Compound; Symmetry; System; Functional; Remark; V/N [A^3/atom]
ordered Hf0.75Ti0.25B; Cmmm; external pressure of 3 GPa; GGA-PBEsol; -; 13.0
half-Heusler HoPtBi; -; -; PET-OMat-S (machine-learned potential); not the ground state; 25.3
TiWO5; Amm2; biaxially strained by -2.4% in the (001) plane; r²SCAN; -; 12.6
La3PrO4Cl4; I4mm; -; GGA-PBE; -; 19.6